InSiTe3 in P-31m, trigonal, gold at the tellurium position, 1 out of 18 by rVV10 → theoretical HOMO-LUMO energy gap ΔE_HL 0.000 eV